First-principles data

Formula	Symmetry	Case	Functional	Remark	Result
monoclinic AuCsI4O12	#5	neutral oxygen vacancy (VO) (site 4 of 6), vs. pure elements, 36 atoms/cell	DFT-HSE06	doubtful: it includes the strain energy of another functional's geometry	formation energy 1.19 eV
orthorhombic GaInPSb (100) surface	#25	d_slab = 6.3 Å	sX-LDA	doubtful: the gap is so narrow that the bands may be crossed or inverted	calculated band gap 0.07 eV
triclinic Al3In5As6Sb2	#1	neutral antimony antisite on the indium site (SbIn) (site 5 of 5), vs. pure elements, 32 atoms/cell	AM05	doubtful: it includes the strain energy of another functional's geometry	formation energy 1.67 eV
hcp In	-	-	HSE03	-	electronic density of states near the Fermi level (within about 0.4 eV) 0.429 states/eV per atom
monoclinic Sn2ZrS2Se4	#12	-	HSE06+D3	-	calculated band gap 0.97 eV
GaF3	-	(10-10)-cut slab, thickness ≈ 7 Å, H substituted for the outermost F	DFT-PBEsol	-	ionization potential (IP) 8.24 eV
orthorhombic MnCaOS (100) surface	#36	d_slab = 9.4 Å	DFT-HSE06	not the ground state	calculated band gap 2.54 eV
tetragonal CoRuHfSc (110) surface	#99	d_slab = 8.9 Å	DFT-HSE06	doubtful: it includes the strain energy of another functional's geometry	surface energy 2.31 J m-2
trigonal Hf3S4Se2	#157	neutral sulfur self-interstitial (S_i), vs. pure elements, 27 atoms/cell	rev-vdW-DF2	doubtful: it includes the strain energy of another functional's geometry	formation energy 1.32 eV
MoP	-	(110)-cut slab, thickness ≈ 8 Å, As substituted for the outermost P	DFT-PBEsol	-	electronic density of states near the Fermi level (within about 0.2 eV) 0.825 states/eV per atom
tetragonal AlCu2LaMg	#119	strontium on the lanthanum site (SrLa), 1 of 5 replaced	DFT-r2SCAN	-	electronic density of states near the Fermi level (within about 0.4 eV) 0.673 states/eV per atom
tetragonal Y2Ge2Bi	#127	cadmium on the bismuth site (CdBi), 1 of 6 replaced	r2SCAN+SOC	-	electronic density of states near the Fermi level (within about 0.4 eV) 0.450 states/eV per atom
orthorhombic HgKC2N2I	#63	-	DFT-HSE06	-	calculated largest eigenvalue gap in the neighborhood of the Fermi level 3.601 eV; calculated HOMO-LUMO gap 3.601 eV
LaYCrN4	P21/m	(110) surface, 7.6 Å film	OFR2	-	electron affinity 2.27 eV
Co2In3	P-3m1	(10-10) surface, 11.3 Å film	PBEsol+DMFT	-	maximum long-time d-shell magnetic moment in the paramagnetic phase 0.916 μB; largest instantaneous d-shell magnetic moment 1.565 μB; ratio of the quasiparticle effective mass to the band mass 2.018
Ge3Sb2Se3Te3	P1	neutral Te vacancy (next to 6 Sb), 33-atom cell	DFT-HSE06	doubtful: the average over energy may be far from the value at the Fermi level itself, and can even change the other way	electronic density of states near the Fermi level (within about 0.4 eV) 0.153 states/eV per atom
tetragonal ZnCdSi2As4	#82	-	DFT (LDA)	-	conduction-band effective mass 0.07 m_0
triclinic ZrHf2Sc8 (110) surface	#2	d_slab = 8.6 Å	DFT-r2SCAN	-	calculated band gap 0.00 eV
cubic SnFe3	#225	-	MS-PBEl	doubtful: it includes the strain energy of another functional's geometry	E_f 0.04 eV/atom
monoclinic Bi2SrO4	#12	-	DSH	-	calculated largest eigenvalue gap in the neighborhood of the Fermi level 4.480 eV; calculated HOMO-LUMO gap 4.480 eV
monoclinic In4Eu (110) surface	#12	d_slab = 8.8 Å	DFT-PBEsol	-	spin polarisation of the electronic states near the Fermi level 38.99 %; maximum spin magnetic moment on a single atom 6.929 μB
Sc5GeS4	-	(110)-cut slab, ≈12-Å-thick layer, film plane {210} in the underlying cubic frame, outermost Sc exchanged for Y	DFT-r2SCAN	-	electronic density of states near the Fermi level (within about 0.2 eV) 0.461 states/eV per atom
trigonal Pt3VS8	#164	rhodium on the platinum site (Rh_Pt) (site 1 of 2), 1 of 9 replaced	HSE06+D3(BJ)	-	substitutional energy -0.38 eV
RbKTeBr4I2	Cm	-	DFT-PBEsol	-	volume 36.8 Å^3/atom